DFT results

| Formula | System | Method | Remark | Result |
|---|---|---|---|---|
| thermal (plasma-free) ALD of Mo on Mo(321), MoF6 + N2H4 chemistry | doses: 10 Pa for 2 s then 100 Pa for 10 s, with 5 s purges | a mean-field microkinetic model on optB88-vdW//rev-vdW-DF2 (worse than guessing on published processes) | this model missed its lab check; every site acts as a step edge in the model; saturation is unsure, as dense layers rebuild the surface; etching; that may be false, as this functional puts deposition too far uphill | net Mo loading per cycle at T = 400 °C -0.16 atoms/nm² |
| isolated Te⁰–Pt⁰ atom pair | lowest-energy state found, with respect to the isolated atoms | scalar-relativistic Hartree-Fock | not checked against measurements | potential energy of interaction with the atoms 0.4 Å apart 8710.1 eV; potential energy of interaction with the atoms 0.45 Å apart 6069.0 eV; potential energy of interaction with the atoms 0.5 Å apart 4382.0 eV; potential energy of interaction with the atoms 0.6 Å apart 2454.8 eV; potential energy of interaction with the atoms 0.7 Å apart 1421.9 eV; potential energy of interaction with the atoms 0.8 Å apart 846.5 eV |
| C_Se + V_Se pair on opposite faces of a free-standing 2H-WSe2 monolayer | - | HSE06 hybrid DFT | such values missed their lab check | (+/0) defect level above the top of the valence band -0.23 eV; (+/0) defect level below the bottom of the conduction band 2.30 eV; (+1/0) charge transition level relative to the vacuum level -5.70 eV; (0/-) defect level above the top of the valence band 1.65 eV; (0/-) defect level below the bottom of the conduction band 0.43 eV; (0/-1) charge transition level relative to the vacuum level -3.83 eV |
| van der Waals stack of two oppositely oriented HfS2 monolayers in the AbC AcB arrangement | -4% equibiaxial strain, bottom-up stacking notation, uppercase anions | r2SCAN+rVV10 | not checked against measurements | interlayer spacing d (between the facing atomic planes) 3.080 Å; potential step (top vacuum minus bottom vacuum) 63.9 mV; interlayer C-mode frequency (rigid-layer approximation) 13.3 1/cm; wavenumber of the rigid-layer breathing mode 31.1 1/cm; V_top − V_bottom (mean electrostatic potential at each layer's atoms) 53.7 mV; 2D electron density lost by the bottom layer to the top layer -1.51 ×10¹² cm⁻² |
| reaction RhF6* + AlI3* → RhF5* + AlFI3* on the Al/Rh-terminated RhAl(110) surface | - | harmonic transition-state theory on optB88-vdW//rev-vdW-DF2 | the same calculation in rev-vdW-DF2 missed its lab check on barriers; an adsorbate has partly split; no saddle, as the path falls straight to the products; further bonds break past the saddle | base-10 logarithm of the per-site reverse rate constant in s⁻¹ at 300 °C and unit coverages -27.0 |
| Al diffusion along the coincidence interface of Cu(111) with N-terminated WC-type TaN(0001) | domain-matched at 4:3 surface unit cells, 30° twist, TaN carrying strains of -0.6% and -0.6% | DFT (PBEsol) | the same calculation in r2SCAN missed its lab check; an idealized interface | segregation energy, E_seg, with respect to the most stable bulk site in Cu (negative for attraction) -0.69 eV |
| H-terminated Si(100)-(2×1), one H per surface dimer atom | reaction MoOF4 → MoOF3* + F* (opening one of the surface's Si-Si bonds), simulation cell cross-section 1.18 nm² | rev-vdW-DF2//r2SCAN+rVV10 | not checked against measurements | reaction energy to the adsorbed products, relative to the separated reactants -0.33 eV |
| amorphous InGaZnO4 (cooled at 270 K/ps) | O atom (bonded to 4 Zn; 3.50 Å from the defect) at an O vacancy (charge +2; the missing O was bonded to 1 In, 1 Ga and 2 Zn; nearest metals Zn at 1.6 Å, In at 2.3 Å, Zn at 2.3 Å, Ga at 2.7 Å and In at 3.4 Å) | r2SCAN meta-GGA | not checked against measurements; a learned potential made the glass; without the cell's charged background, about 0.2 eV higher per unit of positive charge; with the core hole its sign may differ | initial-state O 1s binding energy relative to the average for oxygen in the defect-free film -0.06 eV; defect-induced initial-state shift in the O 1s binding energy of the same atom -0.50 eV |
| V_O in a-In-Ga-Zn-O (In:Ga:Zn = 1:2:1) | 171-atom model no. 1 | HSE06 (relaxed in HSE06) | a learned potential made the glass; not checked against measurements; the RPA puts such levels lower in energy | (+2/0) charge transition level below the conduction band minimum, between the most stable site of each charge state -0.12 eV |
| tetragonal (P4mm) KNbO3(001) sandwiched between MoO2-terminated SrMoO3(001) electrodes under short-circuit conditions | 17 cation planes thick, ending in KO, cubic perovskite SrMoO3 strained to fit the film, abrupt single-domain model, at the interface that the polarization points toward | r2SCAN+rVV10 | not checked against measurements | film–electrode spacing, measured from the outermost cations to the first electrode plane 2.01 Å; rumpling of the electrode's first atomic plane 0.07 Å; Bader charge per unit area of the electrode half nearer the interface 0.71 e/nm²; mean QTAIM charge of the outermost O atoms in the film -1.15 e; height of the film's outermost O atom relative to its last cation plane -0.02 Å |
| t-hafnia | Er incorporated on the Hf sublattice, chemical potentials referenced to the elemental phases | HSE06 hybrid DFT | a hybrid suits this metal reservoir poorly; the guest's 4f shell is frozen; not checked against measurements | ΔH_f (E_F = E_VBM + E_g/2) 0.50 eV; favored charge state for the Fermi level at the gap center -1 e; defect formation energy of the -1 charge state for E_F at the valence band edge 3.66 eV |
| deprotonation of [Co(NH3)2(H2O)4]²⁺ in water to give [Co(NH3)2(OH)(H2O)3]⁺ and H⁺ | - | ωB97M-V/C-PCM//B3LYP-D4 with no outer waters and a literature proton hydration energy | the same calculation in ωB97M-V/SMD missed its lab check | acid dissociation constant (pKa) at 25 °C 9.3 |
| RP Sr2HfO4 | (001) layer biaxially strained by 0%, P42/ncm space group | r2SCAN+rVV10 | not checked against measurements | strain energy with respect to the stress-free structure 0.0 meV per formula unit; mean in-plane stress (positive for tension) 0.0 GPa |
| polar orthorhombic (Pca21) ZrO2 with S on 6.25% of the anion sites | stress-free, Zr32O60S4 cell, single domain, axis 1 the long one and 3 along the polarization as counted from fluorite | r2SCAN+rVV10 | not checked against measurements | stiffness tensor element c44 53 GPa; stiffness tensor element c55 88 GPa; stiffness tensor element c66 115 GPa |
| Pt (single atom) / free-standing pristine 1L 1T-ZrS2 | at the transition state for crossing the sheet | r2SCAN+rVV10 | - | perpendicular distance from the mid-plane of the sheet 0.00 Å; Bader partial charge of platinum -0.43 e; Hirshfeld moment on Pt 0.00 μ_B; N↑ − N↓ 0 μ_B; nearest-neighbor Pt–S distance 2.34 Å; nearest-neighbor Pt–Zr distance 2.51 Å |
| gas-phase reaction AlBrCl2 → AlBrCl + Cl | - | a collision-limit estimate on ωB97M-V//PBE0-D3(BJ) with Lindemann falloff | not checked against measurements | upper bound on the rate constant as log10(k/s⁻¹), 300 °C, 100 Pa N2 -30.0 |
| gaseous C2F5CN⁻ | doublet, much stretched, anion of: pentafluoropropionitrile | ωB97X-D3(BJ) | - | shortest C–F interatomic distance 1.338 Å; shortest C-C distance 1.400 Å; shortest C–N interatomic distance 1.162 Å |
| gaseous ZrCl3 | name: zirconium trichloride | r2SCAN-D4//ωB97X-D3(BJ) | - | VIE 8.00 eV |
| gaseous GeFCl3 | name: trichlorofluorogermane | B2GP-PLYP-D3(BJ)//ωB97X-D3(BJ) | not checked against measurements | adiabatic IP 11.66 eV; EA (vertical) 0.45 eV; AEA 1.84 eV; VDE of the anion 3.54 eV |
| hydrogenated amorphous silicon nitride (a-SiN:H, 20 at.% H, Si44N62H26 supercell) | reaction Si-N + HF → Si-F + H-N of one molecule with one Si-N bond, one scissile bond of 1.86 Å chosen for a low-energy product, 4 N around the attacked Si, 3 Si around the leaving N at 120° and 128° to the scissile bond | PBE0-D3(BJ) on r2SCAN+rVV10 geometries | the glass is a bond-switching model | theoretical E_g (Γ point, unreacted cell without the molecule) 5.71 eV; theoretical E_g(Γ) of the cell in the reactant complex 5.77 eV; theoretical gamma-point energy gap of the simulation cell at the TS geometry 5.66 eV; theoretical E_g(Γ) of the product cell 5.85 eV |
| EtCOOH adsorbed on α-cristobalite SiO2(101) with 4.9 single silanols per nm² | undissociated, 0.61 molecules/nm² | RPBE-D3//r2SCAN+rVV10 | the same calculation in r2SCAN+rVV10 missed its lab check | adsorption energy E_ads (negative = exothermic) -0.83 eV |
| initially clean AlN(10-10) after adsorption of 13.0 F atoms per nm² | reaction 1/2 F2(g) → F(surface), 0.93 nm^2 surface supercell | HSE06//r2SCAN+rVV10 | not checked against measurements; a rebuilt layer, which a real surface needn't reach; not fully relaxed | coverage-averaged reaction energy, 0 → this coverage -3.93 eV; mean energy change of the reaction on going from 8.6 nm⁻² to this coverage -3.47 eV |
| wurtzite ZnO (0001) slab model (space group P63mc, 6 cation layers, no substrate) | 2×2 surface unit cell (36 Å²) with 2 each of NH2⁻ and H⁺ adsorbed on the positive and negative sides, respectively | r2SCAN+rVV10 | not checked against measurements | interlayer spacing between cation layers 1 and 2 (numbered from the positively polarized surface) 2.627 Å; interlayer spacing between cation layers 2 and 3 (numbered from the positively polarized surface) 2.601 Å; interlayer spacing between cation layers 3 and 4 (numbered from the positively polarized surface) 2.608 Å; interlayer spacing between cation layers 4 and 5 (numbered from the positively polarized surface) 2.608 Å; interlayer spacing between cation layers 5 and 6 (numbered from the positively polarized surface) 2.614 Å |
| substitutional fluorine impurity (F_O) in an amorphous oxide of Ga and Zn in the atomic ratio 1:5 | O site with Ga–O = 1.80 Å and Zn–O = 1.89, 1.98 Å before defect formation, E_F = E_CBM, chemical potentials from ½F2 and ½O2 | HSE06 hybrid DFT | a learned potential made the glass; not checked against measurements; one site in one model | charged-state formation energy (q = +1) -0.57 eV |